InGaZnO4 (space group R3m) doped with 3.1×10²¹ cm⁻³ Ti on 25% of the In sites, crystal with separate Ga and Zn layers, neutral dopants in a periodic supercell, undoped r2SCAN lattice parameters, without SOC by TASK on r2SCAN geometries (remark: not checked against measurements; dopant states pin the Fermi level, so the carrier count is an estimate) => mean energy of the third-lowest majority-spin Ti d level in the conduction band (above the valence band edge) 6.05 eV, bottom of the third-lowest majority-spin Ti d level in the conduction band (above the valence band edge) 5.22 eV, top of the third-lowest majority-spin Ti d level in the conduction band (above the valence band edge) 6.74 eV, filling of the third-lowest majority-spin Ti d level in the conduction band 0.0 %, share on Ti of the third-lowest majority-spin Ti d level in the conduction band 60 %